Calculated properties

compound; symmetry; system; functional; remark; harmonic vibrational frequency [1/cm]
monoclinic HfO2; P21/c; C on O's site next to Lu on Hf's site, charge +2, at a 3-fold site of O, C1 symmetry, local vibrational mode: the 2nd highest of 2, mainly a stretch of O-C; PBEsol at r2SCAN's lattice; its lab check passed, but had no case like this; 902